lithium manganese oxide Li7Mn20O40 (Cm) by r2SCAN+U (remark: the magnetic order is undecided) -> maximum local moment m_max 3.86 μB, spontaneous magnetization 0.99 T, min(E_non-FM) − EFM -2 meV per magnetic atom
Mg-Ru compound MgRu (I4122) by r2SCAN -> total magnetic moment per atom 0.00 Bohr magnetons per atom
NiPd2O3 (C2/c) by r2SCAN+U -> mean atomic volume 11.8 Å³ per atom
CuSc3O6 (P2/c) by r2SCAN -> mean atomic volume 10.8 Å³ per atom